Simulation summary

1. pristine W(110), reaction [C2H5O]* + Mo(NtBu)2(NMe2)2 → NMe2* + [C2H5O]Mo(NtBu)2(NMe2) (Mo(NtBu)2(NMe2)2 = bis(tert-butylimido)bis(dimethylamido)molybdenum) at a full inhibitor layer of ethanol (bound by EtOH → C2H5O* + ½ H2; 6.7 per nm²), less one molecule per cell,, in-plane cell area 1.48 nm²: r²SCAN+rVV10 (remark: not checked against measurements; the reference layer relaxed to a lower form) reaction energy (from the separated reactants to the adsorbed products) -0.07 eV
2. the reaction O2* → 2 O* on Rh(111) precovered with 2.0 CH2CHCH2 per nm², 1.01 nm² cell: optB88-vdW//rev-vdW-DF2 (remark: not checked against measurements) reaction energy (each species adsorbed separately) -2.67 eV
3. the reaction Ru(C2H5)* → Ru(CH3CH)* + H* on Ru(10-11): r²SCAN+rVV10//rev-vdW-DF2 (remark: this method puts whole depositions too far uphill) reaction energy (each species adsorbed separately) -0.28 eV
4. reaction of adsorbed Ta(CH3)F4 with adsorbed H to form adsorbed TaF4 and adsorbed CH4 on the Al-terminated (110) facet of Al3Ta: RPBE//rev-vdW-DF2 (remark: this method puts whole depositions too far uphill) reaction energy (each species adsorbed separately) -1.02 eV
5. bare TiN(100), reaction [C2H2N3]* + Ru(tmm)(CO)3 → [C2H2N3]Ru(tmm)(CO)2* + CO (Ru(tmm)(CO)3 = tricarbonyl(trimethylenemethane)ruthenium) at a full inhibitor layer of 1,2,4-triazole (bound by triazole → C2H2N3* + ½ H2; 5.6 per nm²), 1.78 nm² cell: optB88-vdW//r²SCAN+rVV10 (remark: not checked against measurements) reaction energy (from the separated reactants to the adsorbed products) -0.08 eV, reaction energy (from the separated reactants to the separated products) 0.23 eV
6. amorphous Al2O3 with 7.2 OH per nm², reaction [CH3O3S]* + MoO2Cl2 → Cl* + [CH3O3S]MoO2Cl at a full inhibitor layer of methanesulfonic acid (bound by MeSO3H + OH* → CH3SO3* + H2O; 3.6 per nm²), 1.11 nm² cell: ωB97M-V//r²SCAN+rVV10 (remark: not checked against measurements; one patch of a glass that a learned potential made; the slab has a lower form) reaction energy (from the separated reactants to the separated products) 0.95 eV
7. m-ZrO2(-111) hydroxylated with 4.5 bridging OH nm⁻², reaction Ru(tmm)(CO)3 → Ru(tmm)(CO)2* + CO (Ru(tmm)(CO)3 = tricarbonyl(trimethylenemethane)ruthenium) at a full inhibitor layer of 3-hexyne (bound by hexyne + H* → C6H11*; 3.0 per nm²), less one molecule per cell,, in-plane cell area 1.33 nm²: r²SCAN+rVV10 (remark: not checked against measurements; the reference layer relaxed to a lower form; the separated products may be too high) reaction energy (from the separated reactants to the separated products) 1.61 eV
8. dissociation of adsorbed MoBr4 into adsorbed MoBr3 and Br on Br-precovered Mo(110) (5.3 Br atoms per nm²), slab cell with a surface area of 1.12 nm²: optB88-vdW//rev-vdW-DF2 (remark: this method puts whole depositions too far uphill; it may split as it lands; the layer rearranges into a higher form than its reference, and a lower one may exist) reaction energy (each species adsorbed separately) -0.66 eV
9. dissociation of adsorbed Ni(CO)2 into adsorbed Ni(CO) and CO on Ni/Si-terminated NiSi(010) (lattice parameters b < a < c): RPBE//rev-vdW-DF2 (remark: this method puts whole depositions too far uphill) reaction energy (each species adsorbed separately) -0.29 eV
10. reaction Ir(acac)(CO)2* → Ir(CH3C(O)CC(CH3)O)(CO)2* + H* on Ir(111) precovered with 5.6 CO per nm², 1.61 nm² cell, acac: acetylacetonate: optB88-vdW//rev-vdW-DF2 (remark: this method puts whole depositions too far uphill) reaction energy (each species adsorbed separately) -0.29 eV
11. amorphous Si2N2O with surface coverages of 1.7 nm⁻² for NH2, 3.4 nm⁻² for OH and 3.4 nm⁻² for NH, reaction O-H* + GeCl4 → O-GeCl3* + HCl, in-plane cell area 1.18 nm²: ωB97M-V//r²SCAN+rVV10 (remark: not checked against measurements; its edge-sharing tetrahedra may be unusually reactive; one patch of a glass that a learned potential made; the adsorbed by-product has given its proton to another atom; the slab has a lower form) reaction energy (from the separated reactants to the adsorbed products) -0.51 eV, desorption energy of the gaseous product 0.34 eV
12. a-Si3N4 with 4.3 NH2/nm² and 4.3 NH/nm², etch step (*N)2(*NH)Si(NH2) + H2O(g) → (*N)(*NH)Si(NH2)(OH) + *NH (H2O breaking the Si-N back bond (to *N)), initial d(Si-N) = 1.71, 1.71, 1.81, 1.85 Å at the reacting Si, 1.85 Å bond broken, cell area 1.16 nm²: r²SCAN+rVV10 (remark: not checked against measurements; its edge-sharing tetrahedra may be unusually reactive; one patch of a glass that a learned potential made; one site of one small amorphous model; the surface is metastable, as it has a lower form) reaction energy (from the separated reactants to the product) -2.01 eV
13. the reaction CHC* → CH* + C* on Si-terminated HfSi(210) (axes b < c < a): RPBE//rev-vdW-DF2 (remark: not checked against measurements; the surface itself rearranges) reaction energy (each species adsorbed separately) 0.67 eV
14. (111) surface of silicon with one H atop every top-layer Si atom, etch step (*Si)SiF3 + F(g) → *Si• + SiF4(g) (F• breaking the last Si-Si back bond; once the site has reacted with 2 HF), 1.15 nm² slab cell: RPBE//r²SCAN+rVV10 (remark: not checked against measurements; its electronic state is in doubt) reaction energy (from the separated reactants to the adsorbed products, before desorption) -4.86 eV, desorption energy of the gaseous product -0.16 eV
15. otherwise clean Ge(001)-(2×1) surface, reaction H* + H* → H2(g) (recombinative desorption) at the two atoms of one dimer (Ge-H and Ge-H), in-plane supercell area 2.56 nm²: HSE06-D3(BJ)//r²SCAN+rVV10 (remark: not checked against measurements; other bonds change too; the surface rearranged as it relaxed) reaction energy (to the separated products) 1.20 eV, reaction energy (to the adsorbed products, before desorption) 1.10 eV, desorption energy of the gaseous product 0.10 eV
16. clean AlN(10-10), reaction Ga (adatom) + Al (top layer) → Ga (top layer) + Al (adatom) (an adatom's exchange into the top layer), 1.23 nm² cell: ωB97M-V//r²SCAN+rVV10 (remark: not checked against measurements) reaction energy 1.88 eV, reaction energy (to the product, at the best site found) 1.56 eV
17. reaction CNH* → NH* + C* on Si-terminated hexagonal MoSi2(10-11): RPBE//rev-vdW-DF2 (remark: not checked against measurements) reaction energy (each species adsorbed separately) -0.61 eV
18. non-crystalline SiO2 with 4.1 surface OH groups per square nanometer, reaction Mo(CO)6 → Mo(CO)5* + CO at a full inhibitor layer of trimethoxy(phenyl)silane (bound by SiPh(OMe)3 + H* → SiC8H11O2* + CH4O; 2.1 per nm²), in-plane cell area 1.45 nm²: optB88-vdW//r²SCAN+rVV10 (remark: not checked against measurements; one patch of a glass that a learned potential made; the slab has a lower form) reaction energy (from the separated reactants to the adsorbed products) 1.10 eV, reaction energy (from the separated reactants to the separated products) 0.55 eV
19. AlN(0001) with θ(NH2) = 0.75 and θ(NH3) = 0.25 per top-layer Al atom, reaction N-H* + Mo(MeCp)(CO)2(NO) → N-Mo(CO)2(NO)* + MeCpH (Mo(MeCp)(CO)2(NO) = dicarbonyl(methylcyclopentadienyl)(nitrosyl)molybdenum), in-plane cell area 1.00 nm²: ωB97M-V//r²SCAN+rVV10 (remark: not checked against measurements; the polar slab has an unscreened field) reaction energy (from the separated reactants to the separated products) 0.25 eV, reaction energy (from the separated reactants to the separated products, with the surface annealed) -0.04 eV
20. reaction Ru(Me-amd)2(CO)* → Ru(Me-amd)(CO)* + Me-amd* on Al-terminated RuAl(100), Me-amd: N,N'-dimethylacetamidinate: rev-vdW-DF2 (remark: this method puts whole depositions too far uphill) reaction energy (each species adsorbed separately) -0.76 eV
21. Re(0001) + 3.8 Cl nm⁻² (terrace), etch step *ReCl + *Cl → ReCl2(g) (the Re is an adatom, and takes Cl from the terrace), 1.05 nm² slab cell: RPBE//r²SCAN+rVV10 (remark: not checked against measurements; the open-shell product is less sure) reaction energy (to the separated products) 4.53 eV, desorption energy of the gaseous product 4.41 eV, desorption energy of the gaseous product (from its lowest adsorbed form found) 4.49 eV
22. surface decomposition of MoOCl3* to MoCl3* + O* on the Si termination of Mo3Si(110): r²SCAN+rVV10//rev-vdW-DF2 (remark: this method puts whole depositions too far uphill) reaction energy (each species adsorbed separately) -0.08 eV
23. conversion of H2O* and O* into 2 OH* on IrAl(110) terminated by both aluminum and iridium: r²SCAN+rVV10//rev-vdW-DF2 (remark: not checked against measurements) reaction energy (each species adsorbed separately) -0.30 eV
24. surface decomposition of SiCl2I* to SiClI* + Cl* on the Si termination of TaSi2(10-12): r²SCAN+rVV10//rev-vdW-DF2 (remark: not checked against measurements) reaction energy (each species adsorbed separately) -0.25 eV